DFT results

Si₂H₆ on an amorphous SiO₂ surface with an Si-CH₃ density of 4.1 nm⁻², adsorbed without dissociation, 0.69/nm² by HSE06-D3//r2SCAN+rVV10 (remark: not checked against measurements; one small patch, and a learned potential made the glass) => adsorption energy (negative if bound) -0.57 eV